DFT results

MACE-MPA-0 (machine-learned potential) gives ordered CoGe$_{0.25}$Si$_{0.75}$ (space group R3) (uniaxial strain ε = -1% along [1-100]) a strain energy per atom of 1.113 meV/atom and a longitudinal stress in uniaxial tension (+) or compression (−) of -3.216 GPa.
PBEsol gives A15 Ta$_3$Au ((110) plane strained biaxially by -3%) (remark: doubtful) a strain energy per atom of 31.35 meV/atom.
rigid-ion Morse (force field) predicts that Mg$_4$MnO$_5$ (space group R-3m) (uniaxial strain ε = -0.8% along [0001]) has a strain energy per atom of 0.490 meV/atom and a longitudinal stress in uniaxial tension (+) or compression (−) of -1.972 GPa.
PET-OMAD-S (machine-learned potential) predicts that HfZr$_2$TaO$_8$ (space group P-4m2) (-3% biaxial strain in (100), no Poisson relaxation) has a strain energy per atom of 29.13 meV/atom and a direction-averaged in-plane stress σ$_{ip}$ (positive for tension) of -15.27 GPa.
PBE+D3(BJ) gives ordered GaTe$_{0.5}$Se$_{0.5}$ (space group P-6m2) ((0001) plane strained biaxially by -2.4%) a strain energy per atom of 9.718 meV/atom and a direction-averaged in-plane stress σ$_{ip}$ (positive for tension) of -2.483 GPa.
SevenNet-0 (machine-learned potential) gives Mn$_6$RuPdN$_2$ (space group P4/mmm) ((001) plane strained biaxially by +0.75%) a strain energy per atom of 0.436 meV/atom and a direction-averaged in-plane stress σ$_{ip}$ (positive for tension) of 0.749 GPa.
PBE+D3(BJ) predicts that BiSbTe$_3$ (space group R3m) (strained +6.75% in shear between [11-20] and [1-100]) has a strain energy per atom of 13.66 meV/atom and a tangential stress of 1.971 GPa.
GFN1-xTB (tight binding) predicts that WMo$_3$S$_4$Se$_4$ (space group P3m1) (strained +3.6% in shear between [11-20] and [1-100]) has a strain energy per atom of 4.426 meV/atom and a tangential stress of 2.129 GPa.
MACE-MPA-0 (machine-learned potential) predicts that CuZn$_4$ (space group C2/m) (uniaxial strain ε = +1% along [100]) has a strain energy per atom of 0.367 meV/atom and a longitudinal stress in uniaxial tension (+) or compression (−) of 0.865 GPa.
PET-OMAD-S (machine-learned potential) gives Au$_2$Cu$_2$InSn (space group I4mm) (strained +1.12% in shear between [110] and [001]) a strain energy per atom of 0.183 meV/atom and a tangential stress of 0.295 GPa.
Tersoff (force field) gives 3C-SiC (space group F-43m) ((111) plane strained biaxially by +3%) a strain energy per atom of 30.67 meV/atom and a direction-averaged in-plane stress σ$_{ip}$ (positive for tension) of 15.86 GPa.
PET-OMat-S (machine-learned potential) gives alpha-GeTe (space group R3m) (-0.75% biaxial strain in the (0001) plane) a strain energy per atom of 0.633 meV/atom and a direction-averaged in-plane stress σ$_{ip}$ (positive for tension) of -0.457 GPa.
Tersoff (force field) gives SiGe (space group R3m) (-1% biaxial strain in the (11-20) plane) a strain energy per atom of 2.535 meV/atom and a direction-averaged in-plane stress σ$_{ip}$ (positive for tension) of -1.948 GPa.
PBE predicts that ordered Ta$_{0.25}$Nb$_{0.75}$O$_2$ (space group Cmmm) ((001) plane strained biaxially by +2%) (remark: doubtful) has a strain energy per atom of 8.971 meV/atom.
SevenNet-0 (machine-learned potential) gives NaLaZr$_2$O$_6$ (space group I-42m) ((001) plane strained biaxially by +3%) a strain energy per atom of 19.14 meV/atom and a direction-averaged in-plane stress σ$_{ip}$ (positive for tension) of 7.030 GPa.
MACE-MPA-0 (machine-learned potential) gives LiHfZr$_2$ (space group Pmm2) (+1.5% uniaxial deformation along [001], cell otherwise fixed) a strain energy per atom of 1.225 meV/atom and a longitudinal stress in uniaxial tension (+) or compression (−) of 1.250 GPa.
PET-MAD-S 1.6 (machine-learned potential) gives double perovskite LiSr$_2$ReO$_6$ (space group Fm-3m) (uniaxial strain ε = +3% along [111]) a strain energy per atom of 5.877 meV/atom and a longitudinal stress in uniaxial tension (+) or compression (−) of 5.122 GPa.
PET-OMat-S (machine-learned potential) predicts that CdS (space group P6$_3$/mmc) (+3% biaxial strain in (11-20), no Poisson relaxation) has a strain energy per atom of 17.11 meV/atom and a direction-averaged in-plane stress σ$_{ip}$ (positive for tension) of 3.929 GPa.
PET-MAD-S 1.6 (machine-learned potential) gives rutile SnO$_2$ (space group P4$_2$/mnm) (strained +3.6% in shear between [100] and [001]) a strain energy per atom of 4.773 meV/atom and a tangential stress of 3.519 GPa.
PBEsol predicts that MgZnSiO4 (space group I212121) (+1.5% shear strain between [010] and [100]) has a strain energy per atom of 0.493 meV/atom and a tangential stress of 0.938 GPa.
MACE-MPA-0 (machine-learned potential) predicts that InGaNSb (space group R3m) ((0001) plane strained biaxially by +2%) has a strain energy per atom of 5.017 meV/atom and a direction-averaged in-plane stress σ$_{ip}$ (positive for tension) of 1.813 GPa.
PBEsol predicts that LaH$_2$F (space group P6/mmm) (uniaxial strain ε = -2% along [11-20]) has a strain energy per atom of 2.154 meV/atom and a longitudinal stress in uniaxial tension (+) or compression (−) of -2.014 GPa.
MACE-MPA-0+D3(BJ) (machine-learned potential) predicts that ordered MoS$_{0.75}$Se$_{1.25}$ (space group P3m1) ((0001) plane strained biaxially by -0.8%) has a strain energy per atom of 2.073 meV/atom and a direction-averaged in-plane stress σ$_{ip}$ (positive for tension) of -2.195 GPa.
PBE+D3(BJ) predicts that AlBiO$_3$ (space group R-3) ((0001) plane strained biaxially by +2.4%) has a strain energy per atom of 10.43 meV/atom and a direction-averaged in-plane stress σ$_{ip}$ (positive for tension) of 5.018 GPa.
Stillinger-Weber (force field) predicts that zinc-blende GaN (space group F-43m) (+1% uniaxial strain along [111]) has a strain energy per atom of 1.105 meV/atom and a longitudinal stress in uniaxial tension (+) or compression (−) of 3.152 GPa.
SevenNet-0+D3(BJ) (machine-learned potential) predicts that ordered Hf$_{0.5}$Zr$_{0.5}$O$_2$ (space group P-4m2) ((001) plane strained biaxially by -2%) has a strain energy per atom of 14.71 meV/atom and a direction-averaged in-plane stress σ$_{ip}$ (positive for tension) of -10.49 GPa.
PBEsol predicts that In4P3As (space group R3m) (-1% biaxial strain in the (0001) plane) has a strain energy per atom of 2.231 meV/atom and a direction-averaged in-plane stress σ$_{ip}$ (positive for tension) of -1.369 GPa.
MACE-MPA-0 (machine-learned potential) gives LaCuOSe (space group P4/nmm) ((110) plane strained biaxially by -2%) a strain energy per atom of 5.614 meV/atom and a direction-averaged in-plane stress σ$_{ip}$ (positive for tension) of -2.472 GPa.
PET-MAD-S 1.6 (machine-learned potential) gives TiPtSi (space group Pnma) ((001) plane strained biaxially by -1.5%) a strain energy per atom of 6.224 meV/atom and a direction-averaged in-plane stress σ$_{ip}$ (positive for tension) of -4.588 GPa.
PBEsol gives Pt$_2$Pb$_7$Sn (space group Cm) ((001) plane strained biaxially by +1%) a strain energy per atom of 1.624 meV/atom and a direction-averaged in-plane stress σ$_{ip}$ (positive for tension) of 0.936 GPa.
MACE-MPA-0 (machine-learned potential) predicts that SnSiO4 (space group P21) (+1.2% uniaxial strain along [100]) has a strain energy per atom of 0.356 meV/atom and a longitudinal stress in uniaxial tension (+) or compression (−) of 0.622 GPa.
rigid-ion Morse (force field) gives BaSrTi$_2$O$_6$ (space group R3m) ((0001) plane strained biaxially by -2%) (remark: doubtful) a strain energy per atom of 12.33 meV/atom and a direction-averaged in-plane stress σ$_{ip}$ (positive for tension) of -8.239 GPa.